## AuMoV₂(001) surface (P4/nmm), film 12.3 angstroms in thickness
PET-OMat-S (machine-learned potential) results
E_surf: 1.10 J m-2